kolymite (Cu7Hg6) by r²SCAN -> magnetic moment 0.00 μB per atom